Calculations on InAlP2:Ge (P-4m2, [Ge] = 3.4×10²⁰ cm⁻³, 3.12% of Al sites) (ordered alloy supercell, periodic charge-neutral doping, pristine r2SCAN lattice constants, SOC not included) with TASK on r2SCAN geometries (remark: not checked against measurements) yield a calculated mean energy of the majority-spin Ge s level in the gap (above the valence band edge) of 1.86 eV, a calculated bottom of the majority-spin Ge s level in the gap (above the valence band edge) of 1.66 eV, a calculated top of the majority-spin Ge s level in the gap (above the valence band edge) of 1.92 eV, a filling of the majority-spin Ge s level in the gap of 99 % and a share on Ge of the majority-spin Ge s level in the gap of 30 %.

Calculations on Mg at the Si position complexed with B at the Si position in β-Si3N4 (charge 0, spin 1/2, about C1 symmetry, nucleus: Si with 4 N at 1.63 to 2.03 Å, 2.74 Å from the atom with the most spin) with HSE06 (remark: the isotropic part lacks core polarization) yield an isotropic ²⁹Si hyperfine coupling a of -19.1 MHz and an axial ²⁹Si hyperfine coupling b (A∥ = a + 2b) of -4.63 MHz.

With r2SCAN ΔSCF on r2SCAN+rVV10 geometries, we obtain for a Cl atom (bonded to Mo; one of 2 alike) of intact adsorbed MoO2Cl2 on AlN(0001), with OH on three in four of the top Al atoms and H2O on the rest (coverage 1.00 per nm²) (remark: not checked against measurements; the slab has an unscreened polarization field; the surface is metastable, as it has a lower form; less sure, as electrons probably drifted into a level that the hole pulls down) a core-level Cl 2p3/2 binding-energy shift (relative to Cl bonded to Mo in gaseous MoO2Cl2) of -2.70 eV and a final-state (screening) part of the Cl 2p3/2 shift (relative to Cl bonded to Mo in gaseous MoO2Cl2) of -1.22 eV.

Calculations on the ligand transfer F* + Zn(CH3)2 → CH3* + ZnF(CH3), which hands CH3 to a top Al atom (originally bonded to 2 O and 2 F) on a-Al2O3 with 7.2 F/nm² (surface area of 1.11 nm² per cell) with r2SCAN+rVV10 (remark: not checked against measurements; one patch of a glass that a learned potential made; the surface is metastable, as it has a lower form) yield an adsorption energy before reaction (negative if bound) of -0.63 eV, a reaction energy (from the separated reactants to the separated products) of 0.73 eV, a reaction energy (from the separated reactants to the adsorbed products, before desorption) of -1.05 eV and a desorption energy of the gaseous product of 1.78 eV.

With HSE06 on r2SCAN geometries, we obtain for Zn-site-doped ZnO (P63mc, [As]/([As]+[Zn]) = 6.25%, N_As = 2.6×10²¹ cm⁻³) (periodic neutral doping, host r2SCAN lattice, single mirror plane at the site, without spin-orbit coupling) (remark: not checked against measurements) a shift on doping of the lowest level into which the conduction band edge splits of -2.946 eV, a spectral weight of the lowest level into which the conduction band edge splits of 7 %, a shift on doping of the second-lowest level into which the conduction band edge splits of 0.245 eV and a spectral weight of the second-lowest level into which the conduction band edge splits of 79 %.

With ωB97M-V/SMD//B3LYP-D4, we obtain for the third intermediate in the aqueous cleavage of the Si-O bond of Si(C(CH3)3)(OH)2-OSiH3 (a cluster model of a low-k film or a silane's monolayer) by HF with H3O⁺ (3 further explicit waters, etchant at 1 mol/L, its parts already together, associative path; at this point: adduct) a Si-O Wiberg bond order (bond to the leaving group) of 0.32, an intrinsic atomic orbital charge on the central Si of 1.79 e, an intrinsic atomic orbital charge on the leaving O of -0.83 e and a Si-F Wiberg bond order (new bond) of 0.53.

With r2SCAN, we obtain for an In atom (with a share of the trapped electrons; neighbours O at 2.11, 2.16, 2.31 and 2.48 Å; nearest metal Ga at 2.65 Å; 1.61 Å from the defect) at an O vacancy holding one H (charge -1; as H on metal; the missing O was bonded to 2 In and 1 Ga; nearest metals In at 1.6 Å, Ga at 1.8 Å, In at 2.2 Å, In at 3.5 Å and In at 3.5 Å) in amorphous oxide of In and Ga in the atomic ratio 2:1 (remark: such values missed their lab check, which had only other elements; a learned potential made the glass; it may ionize in a larger cell; metals trap two of the electrons, and in HSE06 such forms are almost never as stable as charge +1) a quadrupole coupling C_Q of ¹¹⁵In of 412 MHz and a field-gradient asymmetry η of 0.67.

With HSE06 on r2SCAN geometries, we obtain for an O atom (bonded to 2 Ga and 1 Zn; 3.07 Å from the defect) (the higher in coupling of 2 such) at an O vacancy holding one H (charge +1; as H on metal; the missing O was bonded to 2 Ga and 1 Zn; nearest metals Ga at 1.7 Å, Zn at 2.1 Å, Ga at 2.4 Å, Zn at 3.5 Å and Zn at 3.6 Å) in amorphous In-Ga-Zn-O (In:Ga:Zn = 1:1:2) (remark: such values missed their lab check; a learned potential made the glass) a quadrupole coupling C_Q of ¹⁷O of 5.31 MHz.

Calculations on one Li atom on free-standing monolayer 1H-MoS2 with one S vacancy in the top face, under 6% biaxial tensile strain with rev-vdW-DF2 on r2SCAN+rVV10 geometries (remark: the same calculation in r2SCAN+rVV10 missed its lab check) yield a binding energy (at its deepest site, against the free atom, positive if bound) of 3.08 eV, an energy relative to the free atom (at the transition state for passing through) of -0.77 eV, an energy relative to an adatom on the pristine sheet (at its deepest site) of -0.53 eV and an energy relative to an adatom on the pristine sheet (at the transition state for passing through) of 1.78 eV.

With r2SCAN with semicore states, we obtain for an O atom (bonded to 1 In and 2 Ga at 1.84 to 2.15 Å) in amorphous In-Ga-Zn-O (In:Ga:Zn = 3:2:1) (sample 8, generated by quenching, no defect introduced) (remark: such values missed their lab check; a learned potential made the glass) a quadrupole coupling C_Q of ¹⁷O of 5.50 MHz.

With LAK with a full core hole on r2SCAN geometries, we obtain for an O atom (neighbours Ga at 1.77 Å (which has 4 O), In at 2.13 Å (4 O), In at 2.14 Å (6 O); 2.95 Å from the defect) at an O vacancy (charge 0; the missing O was bonded to 3 Ga; nearest metals Ga at 1.5 Å, In at 2.2 Å, Ga at 2.8 Å, Ga at 2.9 Å and Ga at 3.4 Å) in amorphous oxide of In and Ga in the atomic ratio 1:2 (remark: such values missed their lab check; a learned potential made the glass) a shift of the onset of the O K-edge absorption (relative to the same atom without the defect) of -0.21 eV and a shift of the centroid of the O K-edge absorption (relative to the same atom without the defect) of 0.13 eV.

With HSE06, we obtain for Sn at the Hf position complexed with C at the O position in monoclinic HfO2 [P21/c, #14] (ground-state configuration in each charge state) (remark: not checked against measurements) a change in formation energy at a hydrostatic volume change of -1.5% (charge -2, Fermi level at the valence band top) of 218 meV, a change in formation energy at a hydrostatic volume change of +1.5% (charge -2, Fermi level at the valence band top) of -177 meV, a change in formation energy at -2% biaxial strain in the (001) plane (charge -2, Fermi level at the valence band top) of 331 meV, a change in formation energy at +2% biaxial strain in the (001) plane (charge -2, Fermi level at the valence band top) of -293 meV, a change in formation energy at -1% strain under uniaxial stress along [100] (charge -2, Fermi level at the valence band top) of 146 meV and a change in formation energy at +1% strain under uniaxial stress along [100] (charge -2, Fermi level at the valence band top) of -140 meV.

With LAK on r2SCAN geometries, we obtain for an In atom (bonded to 5 O at 2.03 to 2.48 Å) in amorphous In-Ga-Zn-O (In:Ga:Zn = 3:1:1) (sample 5, generated by quenching, no defect introduced) (remark: such values missed their lab check, which had only other elements; a learned potential made the glass) a quadrupole coupling C_Q of ¹¹⁵In of 270 MHz.

Calculations on the reaction RhO(acac)* → Rh(acac)* + O* on Rh(100) (acac: acetylacetonate) with RPBE//rev-vdW-DF2 (remark: this method puts whole depositions too far uphill) yield a reaction energy (each species adsorbed separately) of 0.12 eV.

Calculations on the band of the antisymmetric Mo-O stretch of O bonded to three Mo (the higher in wavenumber of 2 such; one mode per cell) at the reacting site after the step OH* → O* + H* (earlier: OH is adsorbed alone) on bare Mo(110) surface (in-plane cell area of 1.1 nm²) with r2SCAN+rVV10 (remark: not checked against measurements; the product may have lower forms) yield an infrared intensity (per cell, field normal to the surface) of 0.0 km/mol.

Calculations on the reaction MoO2Cl2 → MoO2Cl* + Cl* (dissociative adsorption) on bare bixbyite In2O3(111) (A = 1.78 nm² per surface cell) with RPBE//r2SCAN+rVV10 (remark: not checked against measurements; the product has a lower form) yield a reaction energy (from the separated reactants to the product) of -1.29 eV and a reaction energy (from the separated reactants to the product, at the best site found) of -1.38 eV.

Calculations on interstitial H near the interface of SiO2 on Si(111) (2.0 Å into the amorphous SiO2 from interface 1, bonded to 1 O at charge +1, bonded to 1 Si at charge -1, Fermi level at the VBM of Si, against H2 molecules) with HSE06 (remark: one site in one model; not checked against measurements) yield a formation energy (charge +1) of 0.58 eV.

Calculations on the band of the antisymmetric deformation of CH3 bonded to Si (6 modes per cell) at the reacting site after the step Ge-H* + SiMe3(NMe2) → Ge-SiMe3* + HNMe2 on Ge(111) with a full monolayer of H in on-top sites (in-plane cell area of 1.2 nm²) with PBEsol (remark: the product may have lower forms) yield a harmonic wavenumber (intensity-weighted mean) of 1382 cm-1.

Calculations on (Sc, Mo) co-doped monoclinic ZrO2 (P21/c) with 12.5% Sc and 6.25% Mo on the cation sites (relaxed lattice parameters and positions (zero stress), one Zr26Sc4Mo2O64 SQS, no configurational averaging) with PBEsol (remark: not checked against measurements) yield a shortest edge of the pseudocubic cell of 5.103 Å, a middle edge of the pseudocubic cell of 5.192 Å and a longest edge of the pseudocubic cell of 5.268 Å.

With r2SCAN+rVV10, we obtain for GaMe3 adsorbed on α-cristobalite SiO2(101) with 4.9 Si-H per nm² (molecularly adsorbed at 0.61 per nm²) a shortest nonbonded distance from adsorbate Ga to surface O of 2.67 Å and a largest change in Ga-C bond length on adsorption of 0.013 Å.

With RPBE on r2SCAN geometries, we obtain for Pd migration by the vacancy mechanism in MoP [P-6m2] (on Mo's site, paired with a vacancy of Mo) (remark: not checked against measurements; a structure wasn't relaxed in its final electronic state) a solute-vacancy binding energy (positive if they attract) of 0.21 eV.

Calculations on the pre-reaction complex for the gas-phase abstraction reaction Al(C2H5)3 + H → Al(CH3CH)(C2H5)2 + H2 (2S+1 = 2) with ωB97X-D3(BJ) yield an entropy at 298 K and 1 bar relative to the separated reactants of -81.4 J/(mol K), a Al-H distance (additional bond between the two reactants) of 1.60 Å, a Al-H Mayer bond order (additional bond between the two reactants) of 0.96, a total Hirshfeld charge on the first reactant's atoms of 0.19 e and a net spin population on the first reactant's atoms of 0.98.

Calculations on the N self-interstitial complexed with P at the N position in wurtzite GaN (charge 0, spin 1/2, about Cs symmetry, nucleus: Ga with 3 N at 1.92 to 1.93 Å and 1 P at 2.17 Å, 2.17 Å from the atom with the most spin) with DD-PBE0 on HSE06 geometries yield a quadrupole coupling eQVzz/h of ⁶⁹Ga of 9.83 MHz and a net spin on the atom (in its Voronoi cell) of -0.001 electrons.

Calculations on the saddle point of the gas-phase ScBr3 + CH3C(O)OH → Sc(CH3C(O)O)Br2 + HBr protolysis step (singlet pathway) with ωB97X-D3(BJ) yield a H-Br distance (forming bond) of 1.54 Å and a H-Br Mayer bond order (forming bond) of 0.72.

Calculations on Ru(dmbd)(CO)3 adsorbed on Ru(0001) precovered with 3.8 CO per nm² (1.59 nm² cell, dmbd: 2,3-dimethylbutadiene) with rev-vdW-DF2 (remark: a ligand is bound by another atom than usual; an adsorbed state may be short-lived) yield a Ru-O bond length within the adsorbate of 2.24 Å and a longest C-O bond length within the adsorbate of 1.25 Å.

Calculations on CHCHC(ads) → CHC(ads) + CH(ads) on mixed-terminated (Si/Ti) Ti5Si3(0001) with harmonic transition-state theory on RPBE//rev-vdW-DF2 (remark: the program warned about an electronic state) yield a log10 of the forward rate constant in s⁻¹ (200 °C) of -0.7, a log10 of the forward rate constant in s⁻¹ (300 °C) of 1.7, a log10 of the forward rate constant in s⁻¹ (400 °C) of 3.3 and a log10 of the backward rate constant in s⁻¹ (300 °C, per site at unit coverages) of -6.2.

Calculations on the gas-phase reaction SiCl3(NHMe) → SiHCl3 + HN=CH2 with PBE0-D3(BJ) (remark: not checked against measurements) yield an activation entropy at 298 K and 1 bar (one step) of -11 J/(mol K).

Calculations on Au at the Zr position in m-ZrO2 (charge -2, spin 1/2, about C1 symmetry, nucleus: Zr with 7 O at 2.00 to 2.28 Å, 3.67 Å from the atom with the most spin) with HSE06 (remark: not checked against measurements; the sign means little, as η is near 1) yield a quadrupole coupling eQVzz/h of ⁹¹Zr of -23.8 MHz and a field-gradient asymmetry η of 0.94.

Calculations on CdS [P63mc] (wurtzite structure, in tension along [10-10], other stresses relaxed) with r2SCAN yield a stiffness of the softest long-wavelength acoustic wave (at 19.4% tensile strain) of 3.3 GPa.

With r2SCAN, we obtain for Sc- and V-codoped o-ZrO2 (Pca2₁), Sc at 3.12% and V at 3.12% of the cation sublattice (no applied stress, one quasirandom Zr30ScVO64 supercell, lowest-energy route found for polarity inversion of 32 f.u., path unconstrained) (remark: not checked against measurements; its saddle is one of uniform reversal) a switching barrier of 21.7 meV per formula unit.

With r2SCAN on HSE06 geometries, we obtain for Co on Si's site in 3C-SiC [F-43m] (3C polytype, charge -2, spin 3/2, about Td symmetry, nucleus: Si with 4 C at 1.82 to 1.90 Å, 3.07 Å from the atom with the most spin, mean of 12 alike) a net spin on the atom (in its Voronoi cell) of 0.017 electrons.

Calculations on Sb on Ge's site next to a vacancy of O in rutile GeO2 [P42/mnm] (in its lowest form at each charge) with HSE06 (remark: not checked against measurements) yield a lowest principal value of the elastic dipole (positive if it expands the crystal) (charge +1, Fermi level at the valence band top) of 4.0 eV, a middle principal value of the elastic dipole (positive if it expands the crystal) (charge +1, Fermi level at the valence band top) of 10.8 eV and a highest principal value of the elastic dipole (positive if it expands the crystal) (charge +1, Fermi level at the valence band top) of 17.5 eV.